DFT results

Ca4O9V2 (10-10) (space group P-3c1), terminated by 2 Ca, with O beneath | r²SCAN | surface energy σ: 0.81 J m-2
CoErSi (101) (space group Pnma), Er-terminated, with ErSi beneath | r²SCAN | surface energy σ: 1.31 J m-2
AsCo3O8 (001) (space group C2/m), terminated by a half-occupied layer of As, with 3 O beneath | r2SCAN+U | surface energy σ: 1.19 J m-2
Ga2La4O9 cuspidine (011), terminated by 2 O (out of 3 O), with O, O, 2 Ga, 2 La, O (out of 3 O) and O beneath | r²SCAN | surface energy σ: 1.08 J m-2
clinopyroxene CaZnGe2O6 (space group C2/c), (110) surface, ending in GeO2 over O | r²SCAN | surface energy σ: 0.91 J m-2
Ba2N3V (021) (space group Cmce), Ba-terminated, with N, Ba, N, V, N and BaN2 beneath | r²SCAN | surface energy σ: 0.87 J m-2
C3Cu2S3 (100) (space group P-1), terminated by a half-occupied layer of Cu, with S beneath | r²SCAN | surface energy σ: 0.29 J m-2
rock-salt calcium selenide (100), CaSe-terminated, with CaSe beneath | r2SCAN+rVV10 | surface energy σ: 0.56 J m-2
ErIrSi (001) (space group Pnma), Er-terminated, with Si beneath | r²SCAN | surface energy σ: 1.91 J m-2
LiPSr (0001) (space group P63/mmc), terminated by a half-occupied layer of LiP, with Sr beneath | r²SCAN | surface energy σ: 0.98 J m-2
F2FeO2Sb (301) (space group C2/c), F2FeO2Sb-terminated, with F2FeO2Sb beneath | r2SCAN+U | surface energy σ: 0.92 J m-2
Mg4CuGa (space group I422), (100) surface, ending in 2 Mg over CuGa | r²SCAN | surface energy σ: 0.94 J m-2
DyOs2Si2 (001) (space group I4/mmm), terminated by a half-occupied layer of Dy, with Si beneath | r²SCAN | surface energy σ: 1.71 J m-2
MgO6ReSr2 (20-1) (space group C2/m), terminated by a half-occupied layer of Mg, with SrO2 beneath | r²SCAN | surface energy σ: 1.38 J m-2
Ca2Mn3O8 (110) (space group C2/m), O-terminated, with O and Ca beneath | r2SCAN+U | surface energy σ: 1.20 J m-2
AsTe (110) (space group Fm-3m), terminated by a half-occupied layer of AsTe, with AsTe beneath | r2SCAN+rVV10 | surface energy σ: 0.50 J m-2
As3S6Sc (100) (space group P21/m), As-terminated, with 2 S beneath | r2SCAN+rVV10 | surface energy σ: 0.22 J m-2
In2ZnZr3 (100) (space group P4/mmm), terminated by a half-occupied layer of ZnIn2, with 3 Zr beneath | r²SCAN | surface energy σ: 1.65 J m-2
UCo (space group I213), (110) surface, ending in U over UCo | r²SCAN | surface energy σ: 2.02 J m-2
F6MgPd (10-11) (space group R-3), terminated by a half-occupied layer of Mg, with F beneath | r²SCAN | surface energy σ: 0.77 J m-2
BiCoO6Se (10-10) (space group P-31c), terminated by a half-occupied layer of Bi2O4, with CoSe beneath | r2SCAN+U | surface energy σ: 0.99 J m-2
Y2PtS (space group Cmcm), (010) surface, ending in S over Y | r²SCAN | surface energy σ: 0.63 J m-2
Ag2Pd(SO4)2 (space group P-1), (001) surface, ending in O over AgO | r²SCAN | surface energy σ: 0.17 J m-2
Al5C3N (11-20) (space group P63mc), Al5C3N-terminated, with Al5C3N beneath | r²SCAN | surface energy σ: 1.85 J m-2